{"formula": "Ta2O5 in the amorphous state", "case": "reaction Ta-O + NH3 → Ta-NH2 + H-O of one molecule with one Ta-O bond, at one Ta–O–Ta linkage of 153°, 1.92 Å breaking bond selected for a low-energy final state, target Ta bonded to 5 O, leaving O to 2 Ta", "xc": "r2SCAN+rVV10", "remark": "this method missed its lab check on reaction energies; a learned potential made the glass; other bonds change too; the search is unsure in glasses with a metal; the attacked bond doesn't fully break", "reaction Gibbs energy at 25 °C and 1 bar partial pressure of each gas [eV]": -0.07, "reaction Gibbs energy at 400 °C and 1 bar partial pressure of each gas [eV]": 0.59, "reaction Gibbs energy at 900 °C and 1 bar partial pressure of each gas [eV]": 1.44}
{"formula": "amorphous SiN:H network in which H makes up 20% of the atoms (Si44N62H26 cell)", "case": "reaction Si-H + H2O → Si-OH + H2 of one molecule with one Si-H bond, at one 1.48 Å Si–H bond selected for a low transition-state energy, attacked Si coordinated by 1 H and 3 N, leaving H by 1 Si", "xc": "r2SCAN+rVV10", "remark": "this method missed its lab check on reaction energies; the glass is a bond-switching model", "change in Gibbs free energy for reaction plus byproduct release to the gas at 1 bar per gaseous species and 25 °C [eV]": -1.25, "change in Gibbs free energy for reaction plus byproduct release to the gas at 1 bar per gaseous species and 400 °C [eV]": -1.10, "change in Gibbs free energy for reaction plus byproduct release to the gas at 1 bar per gaseous species and 900 °C [eV]": -0.95}
{"formula": "amorphous SiOₓ with x = 1.5 (modelled as Si44O66)", "case": "reaction Si-Si + NH3 → Si-NH2 + H-Si of one molecule with one Si-Si bond, at one 2.42 Å bond picked for a low transition state, with the attacked Si bonded to 2 O and 2 Si, and the leaving Si to 2 O and 2 Si at angles of 102°, 111° and 117° to the bond", "xc": "r2SCAN+rVV10", "remark": "this method missed its lab check on reaction energies; the glass is a bond-switching model", "reaction Gibbs energy at 25 °C and 1 bar partial pressure of each gas [eV]": -0.78, "reaction Gibbs energy at 400 °C and 1 bar partial pressure of each gas [eV]": -0.17, "reaction Gibbs energy at 900 °C and 1 bar partial pressure of each gas [eV]": 0.59}
{"formula": "organosilicate glass (SiCOH) with two methyl groups to three Si (modelled as Si27C18O45H54)", "case": "reaction Si-O + H2S → Si-SH + H-O of one molecule with one Si-O bond, at one 1.64 Å bond picked for a low product, with the attacked Si bonded to 3 O and 1 C, and the leaving O to 2 Si at an angle of 134° to the bond", "xc": "r2SCAN+rVV10", "remark": "this method missed its lab check on reaction energies; the glass is a bond-switching model; includes a lasting rearrangement of the glass", "reaction Gibbs energy at 25 °C and 1 bar partial pressure of each gas [eV]": 0.76, "reaction Gibbs energy at 400 °C and 1 bar partial pressure of each gas [eV]": 1.34, "reaction Gibbs energy at 900 °C and 1 bar partial pressure of each gas [eV]": 2.06}
{"formula": "amorphous silicon oxycarbide with 9% C and no H (modelled as Si42C10O64)", "case": "reaction Si-C + H2O → Si-OH + H-C of one molecule with one Si-C bond, at one 1.98 Å bond picked for a low product, with the attacked Si bonded to 3 O and 1 C, and the leaving C to 4 Si at angles of 108°, 108° and 120° to the bond", "xc": "r2SCAN+rVV10", "remark": "this method missed its lab check on reaction energies; the glass is a bond-switching model", "reaction Gibbs energy at 25 °C and 1 bar partial pressure of each gas [eV]": -1.51, "reaction Gibbs energy at 400 °C and 1 bar partial pressure of each gas [eV]": -0.85, "reaction Gibbs energy at 900 °C and 1 bar partial pressure of each gas [eV]": -0.01}
{"formula": "amorphous SiCN:H dielectric whose H atomic fraction is 39% (represented by Si36N22C28H54)", "case": "reaction Si-N + H2O → Si-OH + H-N of one molecule with one Si-N bond, at one representative 1.72 Å Si–N bond, attacked Si coordinated by 3 N and 1 C, leaving N by 1 H and 2 Si at 118° and 128° to that bond", "xc": "r2SCAN+rVV10", "remark": "this method missed its lab check on reaction energies; the glass is a bond-switching model", "reaction Gibbs energy at 25 °C and 1 bar partial pressure of each gas [eV]": 0.99, "reaction Gibbs energy at 400 °C and 1 bar partial pressure of each gas [eV]": 1.63, "reaction Gibbs energy at 900 °C and 1 bar partial pressure of each gas [eV]": 2.45}
{"formula": "a-SiOₓ (x = 1.75, Si40O70 model)", "case": "reaction Si-O + NH3 → Si-NH2 + H-O of one molecule with one Si-O bond, one bond chosen as representative, 1.61 Å long, coordination 4 O at the attacked Si and 2 Si at the leaving O, angle at that O 142°", "xc": "r2SCAN+rVV10", "remark": "this method missed its lab check on reaction energies; the glass is a bond-switching model", "reaction Gibbs energy at 25 °C and 1 bar partial pressure of each gas [eV]": 1.63, "reaction Gibbs energy at 400 °C and 1 bar partial pressure of each gas [eV]": 2.24, "reaction Gibbs energy at 900 °C and 1 bar partial pressure of each gas [eV]": 3.00}
{"formula": "borophosphosilicate glass (BPSG) with 3 B and 2 P atoms per 14 Si atoms (Si28B6P4O75 cell)", "case": "reaction B-O + HF → B-F + H-O of one molecule with one B-O bond, at one 1.36 Å bond chosen for a low-energy saddle point, where the B under attack has 3 O neighbours and the leaving O has 1 B and 1 Si, its other bond lying at 139° to this one", "xc": "r2SCAN+rVV10", "remark": "this method missed its lab check on reaction energies; the glass is a bond-switching model; the attacked bond doesn't fully break", "reaction Gibbs energy at 25 °C and 1 bar partial pressure of each gas [eV]": 0.18, "reaction Gibbs energy at 400 °C and 1 bar partial pressure of each gas [eV]": 0.75, "reaction Gibbs energy at 900 °C and 1 bar partial pressure of each gas [eV]": 1.47}
{"formula": "SnO2 in the amorphous state", "case": "reaction Sn-O + HF → Sn-F + H-O of one molecule with one Sn-O bond, at one Sn–O–Sn linkage of 142°, 1.97 Å breaking bond selected for a low-energy final state, target Sn bonded to 5 O, leaving O to 2 Sn", "xc": "r2SCAN+rVV10", "remark": "this method missed its lab check on reaction energies; a learned potential made the glass; other bonds change too; the search is unsure in glasses with a metal; the molecule splits at another bond first; the attacked bond doesn't fully break", "reaction Gibbs energy at 25 °C and 1 bar partial pressure of each gas [eV]": -1.31, "reaction Gibbs energy at 400 °C and 1 bar partial pressure of each gas [eV]": -0.70, "reaction Gibbs energy at 900 °C and 1 bar partial pressure of each gas [eV]": 0.09}
{"formula": "Al2SiO5 in the amorphous state", "case": "reaction Al-O + H2O → Al-OH + H-O of one molecule with one Al-O bond, attack at the Al of one AlO4 unit, 1.81 Å bond taken as typical, leaving O shared by 3 Al at 110° and 115° to this bond", "xc": "r2SCAN+rVV10", "remark": "this method missed its lab check on reaction energies; a learned potential made the glass; other bonds change too; the search is unsure in glasses with a metal; the attacked bond doesn't fully break", "reaction Gibbs energy at 25 °C and 1 bar partial pressure of each gas [eV]": 0.53, "reaction Gibbs energy at 400 °C and 1 bar partial pressure of each gas [eV]": 1.16, "reaction Gibbs energy at 900 °C and 1 bar partial pressure of each gas [eV]": 1.97}
{"formula": "low-density amorphous SiO2", "case": "reaction Si-O + H2O → Si-OH + H-O of one molecule with one Si-O bond, one bond chosen as representative, 1.63 Å long, coordination 4 O at the attacked Si and 2 Si at the leaving O, angle at that O 136°", "xc": "r2SCAN+rVV10", "remark": "this method missed its lab check on reaction energies; the glass is a bond-switching model", "reaction Gibbs energy at 25 °C and 1 bar partial pressure of each gas [eV]": 0.87, "reaction Gibbs energy at 400 °C and 1 bar partial pressure of each gas [eV]": 1.46, "reaction Gibbs energy at 900 °C and 1 bar partial pressure of each gas [eV]": 2.19}
{"formula": "HfAl2O5 in the amorphous state", "case": "reaction Hf-O + HF → Hf-F + H-O of one molecule with one Hf-O bond, for a single typical 2.23 Å bond, target Hf 5-fold coordinated by O, leaving O attached to 1 Al and 2 Hf at 100° and 140° to the bond", "xc": "r2SCAN+rVV10", "remark": "this method missed its lab check on reaction energies; a learned potential made the glass; other bonds change too; the search is unsure in glasses with a metal; the molecule falls apart with no barrier", "reaction Gibbs energy at 25 °C and 1 bar partial pressure of each gas [eV]": 0.67, "reaction Gibbs energy at 400 °C and 1 bar partial pressure of each gas [eV]": 1.26, "reaction Gibbs energy at 900 °C and 1 bar partial pressure of each gas [eV]": 2.04}
{"formula": "amorphous SiCN:H dielectric whose H atomic fraction is 21% (represented by Si46N32C26H28)", "case": "reaction Si-H + NH3 → Si-NH2 + H2 of one molecule with one Si-H bond, one representative site: d(Si–H) = 1.49 Å, attacked Si neighbors 1 H + 1 N + 2 C, leaving H neighbors 1 Si", "xc": "r2SCAN+rVV10", "remark": "this method missed its lab check on reaction energies; the glass is a bond-switching model; other bonds change too; this glass's gap and easiest reactions may be those of defects", "change in Gibbs free energy for reaction plus byproduct release to the gas at 1 bar per gaseous species and 25 °C [eV]": -0.14, "change in Gibbs free energy for reaction plus byproduct release to the gas at 1 bar per gaseous species and 400 °C [eV]": -0.03, "change in Gibbs free energy for reaction plus byproduct release to the gas at 1 bar per gaseous species and 900 °C [eV]": 0.06}
{"formula": "La2Si2O7 in the amorphous state", "case": "reaction Si-O + H2O → Si-OH + H-O of one molecule with one Si-O bond, one representative site: d(Si–O) = 1.64 Å, attacked Si neighbors 4 O, leaving O neighbors 1 Si + 2 La, ∠Si–O–X = 95°, 118° from this bond", "xc": "r2SCAN+rVV10", "remark": "this method missed its lab check on reaction energies; a learned potential made the glass; other bonds change too; the search is unsure in glasses with a metal", "reaction Gibbs energy at 25 °C and 1 bar partial pressure of each gas [eV]": 0.54, "reaction Gibbs energy at 400 °C and 1 bar partial pressure of each gas [eV]": 1.16, "reaction Gibbs energy at 900 °C and 1 bar partial pressure of each gas [eV]": 1.95}
{"formula": "HfO2 in the amorphous state", "case": "reaction Hf-O + HBr → Hf-Br + H-O of one molecule with one Hf-O bond, one typical reaction site, bond length 2.21 Å, first shell of the attacked Hf: 6 O, of the leaving O: 4 Hf at 92°, 97° and 121° to the bond", "xc": "r2SCAN+rVV10", "remark": "this method missed its lab check on reaction energies; a learned potential made the glass; other bonds change too; the search is unsure in glasses with a metal; the molecule falls apart with no barrier; includes a lasting rearrangement of the glass", "reaction Gibbs energy at 25 °C and 1 bar partial pressure of each gas [eV]": 2.13, "reaction Gibbs energy at 400 °C and 1 bar partial pressure of each gas [eV]": 2.75, "reaction Gibbs energy at 900 °C and 1 bar partial pressure of each gas [eV]": 3.56}
{"formula": "carbon-bridged OSG (SiCOH) with bridging CH2:O = 1:3 (model Si32C16O48H32)", "case": "reaction Si-O + H2O → Si-OH + H-O of one molecule with one Si-O bond, for one 1.63 Å Si–O bond selected for low transition-state energy, attacked Si coordinated by 3 O and 1 C, leaving O by 2 Si, Si–O–Si angle 138°", "xc": "r2SCAN+rVV10", "remark": "this method missed its lab check on reaction energies; the glass is a bond-switching model", "reaction Gibbs energy at 25 °C and 1 bar partial pressure of each gas [eV]": 0.29, "reaction Gibbs energy at 400 °C and 1 bar partial pressure of each gas [eV]": 0.91, "reaction Gibbs energy at 900 °C and 1 bar partial pressure of each gas [eV]": 1.70}